Computed values

Zr7TiC2N2 in Imm2 by PBEsol => mean atomic volume 15.7 Å³ per atom
PtAs2 in C2/c by r2SCAN => Hill-averaged shear modulus GH 57.04 GPa, Hill-averaged Young's modulus 144.7 GPa, Poisson's ratio (Voigt–Reuss–Hill average) 0.269, longitudinal wave velocity of the polycrystalline aggregate 4.356 km s⁻¹, aggregate shear-wave velocity VS 2.450 km s⁻¹
Y3Pt2Zn in P4/mmm, using the Y3Co2Zn cell parameters by r2SCAN => mean distance to the closest neighbouring atom 2.974 Å, average distance from the Pt site to its 8 nearest neighbors 2.977 Å
Fr2BaSrF6 in Fm-3m, +1% biaxial strain in the (111) plane by HSE06 => unit cell dimension a 9.930 Å, ρ_calc 5.327 g/cm^3, mean distance to the closest neighbouring atom 2.635 Å, shortest Fr–X distance (X in the first shell) 3.473 Å, distance from Fr to its farthest first-shell neighbor 3.536 Å, out-of-plane strain normal to (111) -1.110 %
PbHg2ZnS4 in I-42m, using the CdHg2ZnS4 cell parameters by PBEsol0+SOC => computed electronic band gap 2.07 eV
MnP-type PtSi, +3% biaxial strain parallel to (100) by mBEEF => density of electronic states g(E) within roughly 0.2 eV on either side of the Fermi level 0.255 states/eV per atom, strain energy Es 25.60 meV/atom, ⟨σ∥⟩ (tension positive) 9.003 GPa
CuInTe2 in I-42d, -0.5% biaxial strain in the (110) plane by r2SCAN (remark: without LO-TO splitting) => highest Γ-point phonon frequency 172 1/cm
La2Al2O2Se3S in Pmc21 by PBEsol => mean atomic volume 19.0 Å³ per atom
CuPt-ordered Ga2AsSb in R3m by PBEsol => mean atomic volume 25.6 Å³ per atom
HfGaGe in Imma by r2SCAN+SOC => density of electronic states g(E) within roughly 0.2 eV on either side of the Fermi level 0.497 states/eV per atom
Ba3SrHf2Se4S4 in P1 by ωB97X (remark: doubtful: it includes the strain energy of another functional's geometry) => formation energy referenced to the C2 phases of Ba3SrHf2S8 and Ba3SrHf2Se8 -6.052 meV/atom
hcp Al in P63/mmc, +2.4% shear strain between [1-100] and [0001] by r2SCAN (remark: without LO-TO splitting) => highest Γ-point phonon frequency 340 1/cm
Na2Ta2SeS3 in P3m1 by DD-RSH-CAM+SOC => computed Eg (direct) 1.441 eV
S in Cmcm by r2SCAN+D3(BJ) => lowest optical phonon frequency at Γ (imaginary shown as negative) 63.52 1/cm
Si2Br in R-3m by rev-vdW-DF2 (remark: doubtful: two programs disagree under rev-vdW-DF2) => κL,c(300 K) 1.055 W/m·K
Ru2Cu in R32 by optB88-vdW => mean atomic volume 13.3 Å³ per atom
Li3AsO4 in I-42m by PBEsol => computed Eg (direct) 4.623 eV
CaScTaCu2 in I-4m2 by optB88-vdW (remark: doubtful: it relaxed to a cell whose proportions differ from the given one's by over 8%) => mean atomic volume 20.2 Å³ per atom
Ba2AuN in R-3m by r2SCAN => me* 0.26 m0
Hf3PtSe8 in P-3m1 by HSE06+D3(BJ) => E_f -1.26 eV atom⁻¹
MgZnHg2S4 in Cm by PBEsol => me* 0.08 m0
VPd2Ni2 in C2/m by PBEsol => E_f -0.16 eV atom⁻¹
CaVZnF6 in P312, +3.6% biaxial strain in the (0001) plane, other dimensions held by r2SCAN => maximum site-projected spin moment 2.459 μB, strain energy Es 20.23 meV/atom, ⟨σ∥⟩ (tension positive) 6.338 GPa
spinel ZnGa2O4 in Fd-3m by r2SCAN => lowest optical phonon frequency at Γ (imaginary shown as negative) 133.6 1/cm
YTiP2 in R-3m by HSE06 => E_f -1.48 eV atom⁻¹
SrCa3Te2S2 in Cmmm, +1.5% biaxial strain in the (001) plane by PBEsol => strain energy Es 3.589 meV/atom, ⟨σ∥⟩ (tension positive) 1.336 GPa
B2 IrAl in Pm-3m, -1.5% uniaxial strain along [001] by PBEsol => density of electronic states g(E) within roughly 0.2 eV on either side of the Fermi level 0.329 states/eV per atom, mean Fermi speed 3.252 10⁵ m/s, strain energy Es 2.708 meV/atom, uniaxial stress (tension positive) -4.478 GPa
Ca2PdAu in Amm2 by rSCAN => density of electronic states g(E) within roughly 0.2 eV on either side of the Fermi level 0.389 states/eV per atom, mean Fermi speed 5.888 10⁵ m/s
Sc3CuNi2 in P4/mmm by MACE-MPA-0 (machine-learned potential) => c44 42.12 GPa, Poisson's ratio (Voigt–Reuss–Hill average) 0.303, longitudinal wave velocity of the polycrystalline aggregate 5.471 km s⁻¹, aggregate shear-wave velocity VS 2.907 km s⁻¹, elastic-constant Debye temperature TD 380.6 K
Nb2Ni4Al3Ge3 in I4/mmm, external pressure of 10 GPa by r2SCAN => mean atomic volume 12.7 Å³ per atom
BiNbO4 in C2/c, -2% biaxial strain in the (001) plane by r2SCAN => strain energy Es 5.910 meV/atom, ⟨σ∥⟩ (tension positive) -3.838 GPa
NaH in P63/mmc by r2SCAN+D4 => low-frequency dielectric constant 9.0